* In-Ga-O in the amorphous phase (In:Ga at. ratio 1:1), O atom (neighbours Ga at 1.83 Å (which has 3 O), In at 2.35 Å (7 O), In at 2.38 Å (7 O), In at 2.45 Å (6 O); 2.94 Å from the defect) at an O vacancy (charge +1; the missing O was bonded to 1 In and 2 Ga; nearest metals Ga at 1.7 Å, Ga at 1.8 Å, In at 2.5 Å, In at 3.5 Å and In at 3.8 Å): HSE06 on r2SCAN geometries (remark: not checked against measurements; a learned potential made the glass; this form is never the stable one in HSE06) Fermi contact coupling A_iso of ¹⁷O -36.2 MHz, ¹⁷O hyperfine coupling Axx (smallest-magnitude principal value) -14.2 MHz, ¹⁷O hyperfine tensor eigenvalue of second-largest magnitude -14.4 MHz, principal value of A(¹⁷O) with the largest magnitude -80.0 MHz
* In-Ga-Zn oxide (amorphous, 2:1:1 metal atomic ratio), O atom (bonded to 2 In and 1 Ga at 1.92 to 2.11 Å), melt-quench model no. 4, without defects: LAK on r2SCAN geometries (remark: such values missed their lab check; a learned potential made the glass) oxygen-17 quadrupolar coupling C_Q 4.27 MHz
* isolated neutral Ne–Pd diatomic system, lowest electronic state found, positive when Pd carries the partial positive charge: scalar-relativistic r2SCAN dipole moment μ at an interatomic distance of 0.2 Å -1.62 D, dipole moment μ at an interatomic distance of 0.25 Å -3.09 D, dipole moment μ at an interatomic distance of 0.3 Å -2.99 D, dipole moment μ at an interatomic distance of 0.35 Å -2.68 D, dipole moment μ at an interatomic distance of 0.4 Å -2.75 D, dipole moment μ at an interatomic distance of 0.45 Å -0.17 D
* amorphous SiO2 surface with an OH density of 4.1 nm⁻², reaction O-H* + Hf(OiPr)4 → O-Hf(OiPr)3* + iPrOH (Hf(OiPr)4 = tetraisopropoxohafnium) at a full inhibitor layer of acetic acid (bound by AcOH + OH* → C2H3O2* + H2O; 3.4 per nm²), less one molecule per cell,, 1.45 nm² surface unit cell: HSE06-D3(BJ)//r2SCAN+rVV10 (remark: not checked against measurements; one patch of a glass that a learned potential made; the slab has a lower form) E(adsorbed products) − E(separated reactants) -1.80 eV